According to HSE06//r2SCAN+rVV10, the reaction Br(g) → Br(surface) on Br adsorbed on clean Ge(100)-p(2×2) with tilted dimers, 7.8 atoms/nm² (1.28 nm² cell) (remark: r2SCAN+rVV10 missed its lab check on metals; a rebuilt layer, which a real surface needn't reach) has a coverage-averaged reaction energy, 0 → this coverage of -2.58 eV.
According to HSE06//r2SCAN+rVV10, the reaction O(surface) + Cl2(g) → 2 Cl(surface) + 1/2 O2(g) on Cl-substituted β-Ga2O3(010) (rearranged, initially clean, 2.9 O replaced per nm², 2 Cl per replaced O) (1.37 nm² cell) (remark: not checked against measurements; a rebuilt layer, which a real surface needn't reach) has a coverage-averaged reaction energy, 0 → this coverage of -1.46 eV.
At the rev-vdW-DF2//r2SCAN+rVV10 level, the reaction H2O(g) → O(surface) + H2(g) on initially clean Al(100) after adsorption of 3.1 O atoms per nm² (1.27 nm² cell) (remark: r2SCAN+rVV10 missed its lab check; a rebuilt layer, which a real surface needn't reach) shows a coverage-averaged reaction energy, 0 → this coverage of -2.16 eV.
At the rev-vdW-DF2//r2SCAN+rVV10 level, the reaction Br(g) → Br(surface) on bare NiAl(110) following bromine adsorption, 8.7 × 10¹⁴ cm⁻² Br added (0.92 nm² cell) (remark: r2SCAN+rVV10 missed its lab check) shows a coverage-averaged reaction energy, 0 → this coverage of -2.92 eV.
According to RPBE//r2SCAN+rVV10, the reaction F(g) → F(surface) on initially bare Ir(111), after adsorbing 15.7 F per nm² (0.76 nm² cell) (remark: r2SCAN+rVV10 missed its lab check) has a coverage-averaged reaction energy, 0 → this coverage of -3.00 eV.
According to r2SCAN+rVV10, the reaction HF(g) → HF(surface, split or whole) on hydroxylated monoclinic ZrO2 (-111) surface with 4.5 bridging OH/nm², after uptake of 1.5 HF/nm² (1.33 nm² cell) (remark: not checked against measurements; a rebuilt layer, which a real surface needn't reach) has a coverage-averaged reaction energy, 0 → this coverage of -1.81 eV and a mean energy of reaction for raising the coverage from 0.8 per nm² to this value of -1.81 eV.
According to RPA@PBEsol//r2SCAN+rVV10, the reaction N(surface) + 3 HCl(g) → 3 Cl(surface) + NH3(g) on chlorine-modified β-Si3N4(10-10), obtained from the clean surface by replacing 2.3 N/nm² with 3 Cl apiece (1.32 nm² cell) (remark: not checked against measurements; a rebuilt layer, which a real surface needn't reach) has a coverage-averaged reaction energy, 0 → this coverage of -4.66 eV.
According to rev-vdW-DF2//r2SCAN+rVV10, the reaction N(g) → N(surface) on bare RuAl(110) following nitrogen adsorption, 8.0 × 10¹⁴ cm⁻² N added (1.00 nm² cell) (remark: r2SCAN+rVV10 missed its lab check; r2SCAN+rVV10's magnetism here may be an artefact; this coverage is unstable against its neighbours, or a lower structure was missed) has a coverage-averaged reaction energy, 0 → this coverage of -5.53 eV.